PBEsol run on Ta2RuPt (I4/mmm), neutral Ta vacancy, 32-atom cell, from the pure elements finished: E_f = 2.67 eV
r2SCAN run on Fe5Si (P-3m1), (10-10) surface, 10.2 Å film (remark: doubtful: it includes the strain energy of another functional's geometry) finished: specific surface energy = 2.52 J/m2
r2SCAN run on TlYSSe (P63mc), (11-20) surface plane, film 4.0 angstroms in thickness finished: specific surface energy = 0.50 J/m2
r2SCAN run on Ti5Nb2 (C2/c), (001) surface, 13.4 Å film finished: density of electronic states g(E) within roughly 0.2 eV on either side of the Fermi level = 1.293 states/eV per atom
optB88-vdW run on V5Ru2 (C2/m), (100) surface, 13.9 Å film (remark: doubtful: it includes the strain energy of another functional's geometry) finished: specific surface energy = 3.27 J/m2
r2SCAN run on V-Rh-Ga compound VRh2Ga (P4/mmm) finished: lattice parameter a = 2.806 Å, lattice parameter c = 6.841 Å
optPBE-vdW run on Mn-Ag-Zn compound MnAgZn (P4/nmm), (110) surface plane, film 5.9 angstroms in thickness (remark: doubtful: it includes the strain energy of another functional's geometry) finished: specific surface energy = 1.42 J/m2
HSE06 run on Ti-Nb-Mo compound TiNb2Mo3 (Amm2) (remark: doubtful: it includes the strain energy of another functional's geometry) finished: E_form = -0.05 eV per atom